Formula & Case & Method & Remark & Result \\
\hline
reaction of H$_{3}$O⁺(aq) with the SiO$_{2}$ model cluster Si(OH)$_{3}$-OSi(OH)$_{3}$ that hydrolyzes the Si–O bond & 3 added explicit waters, c(etchant) = 1 mol/L, along the associative path & ωB97M-V/C-PCM//B3LYP-D4 & this method missed its lab check; probably too high, as the hydronium must stay beside the bond & Gibbs energy of the reactant complex relative to the separated reactants (25 °C) 24.4 kJ/mol; Gibbs energy of the first transition state relative to the separated reactants (Si-O forms and H transfer, 25 °C) 84.6 kJ/mol; Gibbs energy of the intermediate relative to the separated reactants (adduct, 25 °C) 78.5 kJ/mol; Gibbs energy of the second transition state relative to the separated reactants (Si-O breaks and H transfer, 25 °C) 87.2 kJ/mol; Gibbs energy of the product complex relative to the separated reactants (25 °C) 50.5 kJ/mol \\
aqueous cleavage of the Si-Si bond of SiH2-SiH2 in the ring SiH2(SiH2)3 (a cluster model of amorphous silicon) by water & neat H₂O, direct path not via an adduct, 3 added explicit H₂O & ωB97M-V/C-PCM//B3LYP-D4 & this method missed its lab check & Gibbs energy of the reactant complex relative to the separated reactants (25 °C) 22.5 kJ/mol; Gibbs energy of the first transition state relative to the separated reactants (Si-O forms, Si-Si breaks and H transfer, 25 °C) 99.8 kJ/mol; Gibbs energy of the intermediate relative to the separated reactants (with the bond broken and a new group on the center, 25 °C) 68.6 kJ/mol; Gibbs energy of the second transition state relative to the separated reactants (2 H transfers, 25 °C) 71.2 kJ/mol; Gibbs energy of the product complex relative to the separated reactants (25 °C) -90.6 kJ/mol \\